First-principles data

bare Pd(111), surface Pd atom (bonded to 9 Pd, and to Mo of the adsorbate; level with the adsorbate-free surface's top heavy atom; one of 2 alike) beside the adsorbed product of the step MoCl5 → MoCl4* + Cl*, coverage 0.95 per nm²; RPBE ΔSCF on r²SCAN+rVV10 geometries (remark: its lab check passed, but had no case like this; may be in another magnetic state; the product may have lower forms); BE(Pd 3d5/2) relative to the Fermi edge with single-line experimental calibration: 334.79 eV; binding energy offset of the palladium 3d5/2 photoemission peak from the substrate's own peak: -0.29 eV